Computed values

Task: estimate the r2SCAN meta-GGA result for Na2MnO2 (space group C2/c).
Answer: formation energy -1.63 eV/atom

Task: estimate the HSE06 hybrid DFT result for BaHfSi3O9 (space group P-6c2).
Answer: computed smallest direct gap 6.67 eV and computed band gap with SOC 6.48 eV

Task: estimate the r2SCAN meta-GGA result for Sb3Te2 (space group R-3m).
Answer: formation energy -0.04 eV/atom

Q: What does r2SCAN+rVV10 give for rock salt HgPo?
A: The calculated density is 11.39 g/cm³, the decomposition energy (negative if stable) is 58 meV per atom, the E_coh per atom is 1.57 eV/atom and the total density of states (TDOS) at EF is 0.60 per eV per atom.
In the lab, HgPo (Fm-3m) shows a density of 11.1 g/cm³ (halite type).